Crystal	Symmetry	System	Theory	Result
CaMnCl4	I41/a	double counting: following, kelvin: 600	PBEsol+DMFT at 600 K	average long-lived magnetic moment of the Mn atoms from DMFT 4.9 μ_B
Zr2TcFe3	P63/mmc	-	r²SCAN	maximum atomic magnetic moment μ_max 2.58 μ_B; magnetization 0.00 T; Fermi-level spin polarization magnitude 0.0 %; energy advantage of parallel spin alignment over the best alternative arrangement -19 meV per magnetic atom
Na2AgLaO3	#123	-	r2SCAN+rVV10	E_form -2.01 eV atom⁻¹
CsKGeI6	#82	-	r2SCAN+rVV10	mean atomic volume 40.0 Å³/atom
RbCoGe2O6	#63	-	r2SCAN+rVV10	net magnetization 0.00 μB per atom
CsBiS2	#194	-	DD-RSH-CAM with spin-orbit coupling	offset of the lowest direct gap above the band gap calculated with DD-RSH-CAM 0.49 eV
Sc3Au4Al2	#38	-	r²SCAN	computed band gap 0.00 eV
C8H20NCl5	#111	-	r2SCAN+D4	mean atomic volume 10.5 Å³/atom
BaYCu2Ge2	#164	element: H	r²SCAN	mean binding energy of hydrogen atoms occupying interstitial voids 0.06 eV atom⁻¹; volumetric strain ΔV/V_0 due to filling with H 2.1 %; moles of H atoms taken up per mole of host formula units 2; energy above the convex hull of competing phases when fully loaded with hydrogen 113 meV atom⁻¹; magnitude of the volume change per added H atom 1.4 Å^3
Cs3Co2O5	#12	-	r²SCAN	calculated density 4.90 g/cm^3; E_hull (compound itself excluded from the hull) 22 meV atom⁻¹; cohesive energy of the solid 4.01 eV atom⁻¹
LiCuF4	P-3	-	r²SCAN	calculated density 4.01 g/cm^3; cohesive energy of the solid 3.66 eV atom⁻¹
TlNiSb2O8	#71	-	r²SCAN	E_form -1.22 eV atom⁻¹